gaseous ZnMe(SiCl3), name: methyl(trichlorosilyl)zinc; G0W0@ωB97X-D3(BJ)//ωB97X-D3(BJ) (remark: not checked against measurements); binding energy of occupied level 2 (counted from the highest, with levels of like energy grouped) 11.5 eV; binding energy of occupied level 3 (counted from the highest, with levels of like energy grouped) 11.6 eV; binding energy of occupied level 4 (counted from the highest, with levels of like energy grouped) 11.9 eV; binding energy of occupied level 5 (counted from the highest, with levels of like energy grouped) 12.6 eV; binding energy of occupied level 6 (counted from the highest, with levels of like energy grouped) 13.8 eV; binding energy of occupied level 7 (counted from the highest, with levels of like energy grouped) 14.0 eV
Al3InP4 (space group P-43m, #215), Ga_In, an ordered alloy; HSE06 hybrid DFT; distance from the Ga atom to its nearest neighbour, P (charge 0) 2.38 Å; displacement of the Ga atom from the lattice site (charge 0) 0.00 Å
GeS2 glass, one Cl2 molecule, at one cell's lowest site, centred 2.84 Å from the nearest atom of the undisturbed glass, closest contact Cl to S 2.61 Å, at rest; r2SCAN+rVV10 (remark: a learned potential made the glass; for the intact gas, which may also react with the glass); harmonic wavenumber of the guest with the glass held still (highest mode) 350 cm-1; harmonic wavenumber of the guest with the glass held still (2nd highest mode) 160 cm-1; harmonic wavenumber of the guest with the glass held still (3rd highest mode) 150 cm-1; harmonic wavenumber of the guest with the glass held still (4th highest mode) 110 cm-1; harmonic wavenumber of the guest with the glass held still (5th highest mode) 90 cm-1; harmonic wavenumber of the guest with the glass held still (6th highest mode) 70 cm-1
NH2/H-terminated GaN(10-10) (one NH2 on each surface Ga, one H on each surface N), band of the rock of CH3 bonded to Si (mixed with the antisymmetric Si-C stretch of CH3 bonded to Si; the 2nd highest in wavenumber of 3 such; 2 modes per cell) at the reacting site after the step N-H* + SiMe3(NMe2) → N-SiMe3* + HNMe2, 1.0 nm² cell; GGA-PBEsol (remark: another conformer than in r2SCAN+rVV10; the product may have lower forms); harmonic wavenumber (intensity-weighted mean) 738 cm-1
amorphous Ga-Zn oxide (Ga:Zn = 1:1), Ga atom (bonded to 4 O at 1.80 to 1.88 Å) (the higher in coupling of 2 such), defect-free, quenched sample 6; LAK on r2SCAN geometries (remark: such values missed their lab check; a learned potential made the glass; the sign means little, as η is near 1); quadrupole coupling C_Q of ⁷¹Ga -10.7 MHz
(101) face of α-cristobalite (SiO2) bearing 4.9 single silanols (≡Si–OH) per square nanometre, reaction Y-O-H* + SiMe3(NMe2) → Y-O-SiMe3* + HNMe2 (next cycle's ligand exchange; following O-H* + YCp3 → O-Y(C5H5)2* + CpH and then O-Y(C5H5)2* + H2O → O-Y(C5H5)(OH)* + CpH and then O-Y(C5H5)(OH)* + H2O → O-Y(OH)2* + CpH; the grafted Y is bonded to three O and one OH of the surface), 1.63 nm² cell; transition-state theory on HSE06-D3(BJ)//r2SCAN+rVV10 with a ωB97M-V cluster correction (remark: r2SCAN+rVV10 missed its lab check on barriers; a barrierless path may exist; a surface group had already gained or lost an atom, unlike in the equation; the reference surface relaxed to a lower form; the starting fragment isn't quite the equation's); log10 of the rate constant of crossing the barrier in s⁻¹ (from the adsorbed state, 100 °C) -5.9; log10 of the rate constant of crossing the barrier in s⁻¹ (from the adsorbed state, 200 °C) -2.2; log10 of the rate constant of crossing the barrier in s⁻¹ (from the adsorbed state, 300 °C) 0.2; log10 of the rate constant of crossing the barrier in s⁻¹ (from the adsorbed state, 400 °C) 1.9
monoclinic zirconia (space group P2_1/c, #14), Ba_Zr, charge -1, spin 1/2, about C1 symmetry, nucleus: Zr with 7 O at 1.99 to 2.36 Å, 2.29 Å from the atom with the most spin; HSE06 hybrid DFT (remark: this charge is never the stable one; the isotropic part lacks core polarization); axial ⁹¹Zr hyperfine coupling b (A∥ = a + 2b) -0.46 MHz
F_O defect in a-Ga-Zn-O (Ga/Zn = 2/1), at an O site originally bonded to Ga at 1.83 Å, Ga at 1.94 Å, Zn at 2.09 Å; r2SCAN meta-GGA (remark: a learned potential made the glass; not checked against measurements; one site in one model); Fermi level, counted upwards from the conduction band minimum, at which the ion takes two electrons and parts into a neutral O vacancy and a distant ion (charge +1) 0.37 eV